| Crystal | Space group | Functional | Volume-normalised absorption cross-section of a small spherical particle in water over 400–700 nm [μm²/μm³] | Volume-normalised absorption cross-section of a small spherical particle in water over 700–1350 nm [μm²/μm³] |
|---|---|---|---|---|
| hexagonal hafnium zirconium germanide HfZrGe | P-62m, No. 189 | r2SCAN | 16 | 3.8 |
| tetragonal scandium titanium antimonide ScTi3Sb2 | I4mm, No. 107 | r2SCAN | 17 | 6.1 |
| tetragonal calcium palladium silicide CaPd5Si | P4/mmm, No. 123 | r2SCAN | 16 | 5.3 |
| orthorhombic Y-Sc-Zn compound YSc2Zn2 | Cmcm, No. 63 | r2SCAN | 18 | 6.9 |